{"compound": "Gd1 Na1 O8 Se2", "space_group": "P-1", "method": "r2SCAN", "Bader volume averaged over Na sites [Å³]": 9.0, "Bader volume averaged over Gd sites [Å³]": 14.2, "Bader volume averaged over Se sites [Å³]": 8.1, "Bader volume averaged over O sites [Å³]": 15.4}
{"compound": "Ga1 Rh1 Ru2 Sc4", "space_group": "R-3m", "method": "r2SCAN", "Bader volume averaged over Sc sites [Å³]": 10.4, "Bader volume averaged over Ru sites [Å³]": 24.6, "Bader volume averaged over Rh sites [Å³]": 23.1, "Bader volume averaged over Ga sites [Å³]": 21.0}
{"compound": "Al5 Cu2 Mg1", "space_group": "Immm", "method": "r2SCAN", "Bader volume averaged over Mg sites [Å³]": 6.4, "Bader volume averaged over Cu sites [Å³]": 23.8, "Bader volume averaged over Al sites [Å³]": 13.9}
{"compound": "Ga2 La1 Ru1 Zn1", "space_group": "P4/mmm", "method": "r2SCAN", "Bader volume averaged over La sites [Å³]": 25.3, "Bader volume averaged over Ru sites [Å³]": 21.1, "Bader volume averaged over Zn sites [Å³]": 18.7, "Bader volume averaged over Ga sites [Å³]": 20.5}
{"compound": "rhombohedral elemental antimony", "method": "r2SCAN+rVV10", "Bader volume averaged over Sb sites [Å³]": 30.7}
{"compound": "Br8 Mn1 Sr3", "space_group": "C222", "method": "r2SCAN+U+rVV10", "Bader volume averaged over Sr sites [Å³]": 19.5, "Bader volume averaged over Mn sites [Å³]": 12.6, "Bader volume averaged over Br sites [Å³]": 43.6}
{"compound": "Cu1 Pd4 Sn1", "space_group": "C2/m", "method": "r2SCAN", "Bader volume averaged over Pd sites [Å³]": 16.0, "Bader volume averaged over Cu sites [Å³]": 11.7, "Bader volume averaged over Sn sites [Å³]": 15.3}
{"compound": "Rb3Ag2SrF9", "space_group": "C2/m", "method": "r2SCAN", "Bader volume averaged over Rb sites [Å³]": 26.6, "Bader volume averaged over Ag sites [Å³]": 14.4, "Bader volume averaged over Sr sites [Å³]": 16.1, "Bader volume averaged over F sites [Å³]": 16.1}
{"compound": "As2 Cu1 La2 O2 Ti1", "space_group": "P-4m2", "method": "r2SCAN", "Bader volume averaged over La sites [Å³]": 20.0, "Bader volume averaged over Ti sites [Å³]": 11.6, "Bader volume averaged over Cu sites [Å³]": 15.4, "Bader volume averaged over As sites [Å³]": 28.9, "Bader volume averaged over O sites [Å³]": 13.4}
{"compound": "Ag1 Pd1 Pt1 Y1", "space_group": "Pmmm", "method": "r2SCAN", "Bader volume averaged over Y sites [Å³]": 13.2, "Bader volume averaged over Pd sites [Å³]": 18.8, "Bader volume averaged over Pt sites [Å³]": 22.2, "Bader volume averaged over Ag sites [Å³]": 17.4}
{"compound": "Ca6MgCu2", "space_group": "Immm", "method": "r2SCAN", "Bader volume averaged over Ca sites [Å³]": 20.6, "Bader volume averaged over Mg sites [Å³]": 62.5, "Bader volume averaged over Cu sites [Å³]": 47.2}
{"compound": "Pd5 Sc4 Sr1", "space_group": "P4/mmm", "method": "r2SCAN", "Bader volume averaged over Sr sites [Å³]": 19.0, "Bader volume averaged over Sc sites [Å³]": 10.9, "Bader volume averaged over Pd sites [Å³]": 25.9}